Computed values

r2SCAN meta-GGA run on rhombohedral AlBi2GaO6 [R3] (remark: doubtful: it includes the strain energy of another functional's geometry) finished: mixing enthalpy with respect to R3 Bi3AlO6 and R3 Ga3AlO6 = -74.24 meV per atom